Calculated properties

When CaZn3S2Se2 (R3m) is calculated with PBEsol, the hole mass (harmonic mean over directions) is 0.601 m_e.